DFT results

crystal, system, method, remark, energy relative to the start at s = 4.24 Å [meV per 5-atom cell]
"single-layer GaInSSe2 with the α-In2Se3 structure, layer sequence Se–Ga–S–In–Se from the bottom", "the polar form is the one with its fourfold metal below, uniform polarization reversal at fixed lattice, starting with the fourfold metal below and sixfold above, s is the path length over all atoms", r2SCAN+rVV10, not checked against measurements, 598.9